Calculated properties

Within DFT-r2SCAN, NdRh3Si2 (Imma) is found to have a volume per atom of 16.1 Å³ per atom.
SnCd$_{4}$Mg$_{11}$Te$_{16}$ (I$\bar{4}$2m, tetragonal) (temperature: 300) was studied in PET-OMAD, anharmonic (SCPH), on a structure that the potential relaxed and DFT didn't, where its degree of anharmonicity σ at 300 K from SCPH with a machine-learning interatomic potential, neglecting zero-point vibrations equals 0.28.